First-principles data

r2SCAN+rVV10 gives a shorted capacitor of tetragonal (P42/nmc) ZrO2 (100) between O-ended IrO2(100) electrodes (8 cation planes thick, clamped to the polar phase's lattice, pseudocubic indices, fourfold axis in the plane along the polar phase's long axis, rutile IrO2 strained to fit the film, single domain, at the narrower of its two interfaces) (remark: not checked against measurements; the film reconstructed here) an O(film)–Ir(electrode) contacts per unit interface area of 7.5 per nm², a minimum distance between O in the film and Ir in the electrode of 1.96 Å, a ⟨d⟩ of O(film)–Ir(electrode) contacts of 1.99 Å, a Zr(film)–O(electrode) contacts per unit interface area of 10.0 per nm², a minimum distance between Zr in the film and O in the electrode of 2.06 Å and a ⟨d⟩ of Zr(film)–O(electrode) contacts of 2.28 Å.